- gas-phase reaction [AgCl]2 → 2 AgCl: a collision-limit estimate on r²SCAN-D4//PBE0-D3(BJ) (remark: not checked against measurements) upper-bound log10 k(p→∞) at 200 °C, with k in s⁻¹ -3.8, upper-bound log10 k(p→∞) at 300 °C, with k in s⁻¹ -0.2, upper-bound log10 k(p→∞) at 400 °C, with k in s⁻¹ 2.3
- silicon nitride wet-etch step in which aqueous H3O⁺ breaks the Si-N bond of the model cluster Si(NH2)2F-NHSiH3 by acid hydrolysis, 1 M etchant, 3 more waters treated explicitly, associative channel: ωB97M-V/C-PCM//B3LYP-D4 (remark: this method missed its lab check; in ωB97M-V/SMD it lies below a neighboring minimum, so is no barrier from that side) relative free energy of TS3 (2 H transfers, 25 °C, isolated reactants = 0) -16.2 kJ mol⁻¹
- Al(CH2CHCH2) adsorbed on Al/Ni-terminated NiAl(110): optB88-vdW//rev-vdW-DF2 (remark: the same calculation in rev-vdW-DF2 missed its lab check) formation energy with Al(s), CH4(g) and H2(g) as reference states 2.19 eV
- CoCp2 adsorbed on dried amorphous SiO2, with strained, exposed Si and 1.4 free OH per nm², not dissociated, surface concentration 0.69E14 cm-2: r²SCAN+rVV10 (remark: one small patch, and a learned potential made the glass; the surface is metastable, as it has a lower form) shortest bond from adsorbate C to surface Si 2.06 Å, largest Co-C bond length change upon adsorption 0.195 Å, largest change in d(C–C) from the free to the adsorbed molecule 0.049 Å, largest C-H bond length change upon adsorption 0.011 Å
- the gas-phase insertion ZrF4 + SiH2 → Zr(SiH2F)F3: ωB97X-D3(BJ) net atomic charge of Zr in the product from Hirshfeld population analysis 0.89 e, net atomic charge of Si in the product from Hirshfeld population analysis 0.24 e
- cyclo[CH(CH2CH3)CH2CH2CH2CH2]* → cyclo[C(CH2CH3)CH2CH2CH2CH2]* + H* on Si-terminated IrSi(011) (b < a < c): harmonic transition-state theory on optB88-vdW//rev-vdW-DF2 (remark: the same calculation in rev-vdW-DF2 missed its lab check on barriers) log10 of the forward rate constant in s⁻¹ at 200 °C -0.6, log10 of the forward rate constant in s⁻¹ at 300 °C 1.6, log10 of the forward rate constant in s⁻¹ at 400 °C 3.2, 300 °C reverse rate constant per site at unit coverages, log10(k/s⁻¹) -0.3, log10 of the reaction probability per gas-surface collision at 300 °C -8.5
- InGaZnO4 in P2/m, complex formed by a gallium-site vacancy and an oxygen-site vacancy, Ga and Zn ordered in rows, charge 0, spin 1/2, on the O site with 2 Ga and 2 Zn at a mean 1.99 Å, about C1 symmetry, nucleus: Ga with 5 O at 1.87 to 2.17 Å, 1.88 Å from the atom with the most spin: PBEsol on HSE06 geometries (remark: the isotropic part lacks core polarization) A_iso(⁶⁹Ga) -76.7 MHz, b(⁶⁹Ga) (axial hf term, A∥ = a + 2b) -0.42 MHz
- SrTiO3 in the ilmenite (FeTiO3-type) structure, R-3, stress-free: r²SCAN+rVV10 (remark: not checked against measurements; the ilmenite-type cell's phonons weren't tested) smallest of the lattice parameters a, b and c 5.365 Å, median cell edge length 5.365 Å, length of the longest cell axis 15.758 Å, V/Z 65.46 Å^3, maximum atomic offset with respect to the ideal structure 0.20 Å
- V_O at the 180° (010) DW in polar o-phase HfO2 (Pca2_1), tetragonal motif maintained across the boundary, polar layers not offset, defect with charge +2 at (0.25, 0.75, 0.25) in the paraelectric parent cell, O site in 3-fold coordination, 106 Å² of boundary per defect: PBEsol on r²SCAN+rVV10 geometries (remark: not checked against measurements; a lower form on the path isn't counted; uncorrected for its images' field, which can attract the wall) defect–domain-wall binding energy (positive = attractive) 0.330 eV
- free-standing (-111) slab of monoclinic (P21/c) ZrO2 with 6 cation layers, bare, doped with 1 Si for Zr per 44 Å² cell, dopants in the outermost cation layer: LDA on r²SCAN+rVV10 geometries (remark: not checked against measurements) Si solution energy E_sol (α-cristobalite as source, monoclinic ZrO2 as by-product) 0.810 eV per Si, Δ(E_vac,near − E_vac,far) on doping (faces near to and far from the dopants) 0.65 eV
- fluorite-type PtGa2, r2SCAN-relaxed structure: r²SCAN + spin-orbit coupling + Boltzmann transport with a constant relaxation time (remark: the same calculation in r2SCAN missed its lab check on Hall coefficients for a constant mean free path) weak-field ordinary Hall coefficient at 295 K 1.04 ×10⁻¹⁰ m³/C
- the gas-phase dissociation SiHCl3⁻ → SiCl3 + H⁻: ωB97M-V//ωB97X-D3(BJ) (remark: not checked against measurements) 0 K dissociation energy 3.58 eV